Calculated properties

Task: estimate the DFT (LDA) result for Mo₆Nb₅Ti (Immm, no. 71).
Answer: average DOS within approximately ±0.4 eV of the Fermi level 0.879 states/eV per atom

Task: estimate the DFT-PBEsol result for a neutral Al-on-Pt antisite defect in Al₃NiPtRh (P4mm, no. 99) (24-atom supercell, referenced to the pure elements).
Answer: E_form 1.97 eV